DFT results

Compound  Symmetry  System  Theory  Result
tetragonal germanium monoxide (GeO)  P4/nmm, tetragonal  nanosheet, 2 monolayers  HSE06@PBE  valence band maximum below the vacuum level 5.47 eV
Ge2NBr  Pmn21  sheet, 2 layers  rev-vdW-DF2  electron affinity 4.56 eV